S at the Σ5 (310)[001] symmetric tilt boundary in body-centred cubic W, interstitial impurity, 6.3 impurity atoms per nm²
functional: PBEsol + Landauer transport
remark: the same calculation in r2SCAN missed its lab check on pure metals' clean boundaries; the solute changed the boundary's structure; may not be converged
added area-specific resistance vs. the undoped boundary: 1.05 fΩ m²
area-normalized resistance: 2.08 fΩ m²
mean reflection coefficient for electrons: 66.4 %
ballistic Landauer conductance per unit area: 0.3194 ×10¹⁵ S/m²